Calculated properties

B-doped wurtzite AlN (25% of cations replaced), dopants in full columns along [0001], relaxed lattice, Al36B12N48 simulation cell
functional: r²SCAN
longitudinal sound speed along c at open circuit: 10.86 km/s

w-GaN:In with In at 16.7% of cation sites, (0001) film, in-plane biaxial strain +2%, a single quasi-random Ga40In8N48 configuration
functional: r²SCAN
remark: not checked against measurements
longitudinal sound speed along c at open circuit: 7.35 km/s

w-AlN with Ca at 6.25% of the metal sites and charge-balancing vacancies at 2.08% of the N sites, unstressed, disorder represented by a single Al45Ca3N47 quasirandom cell
functional: r²SCAN
longitudinal sound speed along c at open circuit: 10.25 km/s

wurtzite AlN with Mg on 8.33% of the cation sites and Hf on 8.33% of the cation sites, stress-free, one quasi-random Al40Mg4Hf4N48 cell
functional: r²SCAN+rVV10
longitudinal sound speed along c at open circuit: 9.17 km/s